Calculated properties

* Nb₂C (diniobium carbide) (space group P-3m1), cell and coordinates from the r²SCAN meta-GGA: PBEsol + Boltzmann transport with a constant mean free path (remark: the same calculation in r2SCAN missed its lab check; the lattice has imaginary phonons at 295 K in one or more functionals) ordinary Hall coefficient R0 at 295 K in a weak field parallel to a (negative for electron-like carriers) -6.64 ×10⁻¹⁰ m³/C, ordinary part of the weak-field Hall coefficient at 295 K for H//c (RH < 0 if electron-like) -3.49 ×10⁻¹⁰ m³/C, low-field ordinary Hall constant at 295 K, averaged over field directions (positive if hole-like) -5.59 ×10⁻¹⁰ m³/C
* an isolated pair of neutral Ne and Si atoms, lowest electronic state found: scalar-relativistic r²SCAN highest occupied molecular orbital (HOMO) energy at r = 0.1 Å -1.21 eV, highest occupied molecular orbital (HOMO) energy at r = 0.125 Å -2.09 eV, highest occupied molecular orbital (HOMO) energy at r = 0.15 Å -3.96 eV, highest occupied molecular orbital (HOMO) energy at r = 0.2 Å -8.49 eV, highest occupied molecular orbital (HOMO) energy at r = 0.25 Å -8.89 eV, highest occupied molecular orbital (HOMO) energy at r = 0.3 Å -8.17 eV
* monoclinic gallium(III) oxide, carbon-on-oxygen substitution (C_{O}), charge +3, spin 1/2, on the O site with 3 Ga at a mean 1.91 Å, about C1 symmetry, nucleus: Ga with 5 O at 1.88 to 2.04 Å, 2.48 Å from the atom with the most spin: HSE06 (remark: this charge is never the stable one) CQ(⁶⁹Ga) 24.1 MHz, EFG asymmetry (Vxx − Vyy)/Vzz 0.73, net spin within the atom's Voronoi cell 0.028 electrons, PAW-sphere s spin population of the atom -0.002 electrons, net p-electron spin within the atom's projector augmented-wave sphere 0.004 electrons, d-projected spin magnetization within the atom's PAW sphere 0.009 electrons
* gas-phase reaction Cr(CO)5(py) → Cr(CO)4(py) + CO, py: pyridine: CCSD(T)//PBE0-D3(BJ) bond dissociation energy at 298 K (as an enthalpy) 151.4 kJ/mol
* hydrogenated amorphous silicon nitride (a-SiN:H, 20 at.% H, Si₄₄N₆₂H₂₆ supercell), reaction Si-N + H2O → Si-OH + H-N of one molecule with one Si-N bond, single typical site: bond length 1.8 Å, Si under attack with 4 N neighbors, departing N with 3 Si neighbors and angles to the bond of 113° and 140°: r²SCAN on r²SCAN+rVV10 geometries (remark: barely checked against measurements; the glass is a bond-switching model; probably about 0.2 eV too low, to judge by coupled cluster on molecules; the attacked bond doesn't fully break) activation energy relative to the molecule's lowest-energy state next to the bond 2.21 eV
* amorphous InGaZnO4, O atom (bonded to 4 In; 3.50 Å from the defect) at an O vacancy (charge +2; the missing O was bonded to 1 In and 2 Zn; nearest metals In at 2.2 Å, Zn at 2.4 Å, Zn at 2.5 Å, Ga at 2.7 Å and Ga at 2.8 Å): HSE06 on r²SCAN geometries (remark: such values missed their lab check; a learned potential made the glass) ¹⁷O C_Q 4.02 MHz
* atomic O on the Si-terminated tetragonal MoSi2(112) surface, 1.2 oxygen atoms per square nanometre, energetically most favourable site: rev-vdW-DF2 max. host atom displacement 0.31 Å, host-lattice strain energy 0.33 eV
* gaseous Ru(CO)(CNMe), name: carbonyl(methyl isocyanide)ruthenium: ωB97M-V without VV10//ωB97X-D3(BJ) (remark: a ground state's spin is unsure) magnitude of the dipole moment 3.66 D